{"compound": "ilmenite-type ZnGeO3", "space_group": "R-3", "system": "(0001) surface", "method": "r2SCAN", "ionization energy [eV]": 6.7}
{"compound": "Na3Sr2TaO6(0 1 0)", "space_group": "Fddd", "method": "r2SCAN", "ionization energy [eV]": 4.2}
{"compound": "LuCuSe2(1 0 1)", "space_group": "Pnma", "method": "r2SCAN", "ionization energy [eV]": 5.0}
{"compound": "CaBAsO5(0 0 1)", "space_group": "C2/c", "method": "r2SCAN", "ionization energy [eV]": 6.4}
{"compound": "ordered Sb2Te0.5Se2.5(0 0 1)", "space_group": "P2/m", "method": "r²SCAN+rVV10", "ionization energy [eV]": 5.4}
{"compound": "La10O10TeSe4", "space_group": "P-3m1", "system": "(01-15) surface", "method": "r2SCAN", "ionization energy [eV]": 3.7}
{"compound": "Pb2HfS4(0 1 0)", "space_group": "Pbam", "method": "r²SCAN+rVV10", "ionization energy [eV]": 5.3}
{"compound": "Y4O5Te(01-12)", "space_group": "P-3m1", "method": "r2SCAN", "ionization energy [eV]": 3.2}